Computed values

* amorphous 3:2:1 indium-gallium-zinc oxide, O atom (bonded to 2 In and 2 Ga; 2.57 Å from the defect) at an O vacancy holding one H (charge +1; as H on metal; the missing O was bonded to 2 In and 1 Ga; nearest metals Ga at 1.8 Å, In at 2.2 Å, In at 2.3 Å, In at 3.6 Å and Ga at 3.7 Å): HSE06 on r²SCAN geometries (remark: such values missed their lab check; a learned potential made the glass) C_Q(¹⁷O) 1.08 MHz